Computed values

Task: estimate the DFT-r2SCAN result for IrSbTe in P213.
Answer: ρ_calc 10.94 g/cm^3, average distance from each atom to its closest neighbor 2.667 Å, unit-cell parameter a 6.447 Å and avg. NN distance at the Te site (4 neighbors) 2.717 Å
Experiment gives it a density of 11.2 g/cm³ (pyrite type, 298 K, ordered, X-ray density) and a = 6.397 Å (pyrite type, 298 K, ordered).

Q: What does DFT-PBEsol give for CsLiSnBr5Cl in P1?
A: The polycrystalline transverse sound velocity is 1.157 km s⁻¹ and the θD from the mean sound velocity is 117.1 K.

Q: What does rVV10 give for PtSeBr2 in P21/m?
A: The cell volume per atom is 26 A^3/atom.

Q: What does DFT-PBEsol give for zirconium titanium molybdenum nitride (ZrTiMo2N4) in No. 47?
A: The lowest optical phonon frequency at Γ (imaginary shown as negative) is -196.1 1/cm.